When the (110) surface of MnCo3Ga4 in P4/mmm (9.9 Å film) is calculated with r2SCAN, the electron work function is 4.6 eV.
We ran LDA on the (010) surface of Ti2NbSn in Cmcm (9.6 Å film) and found that its electron work function is 4.4 eV.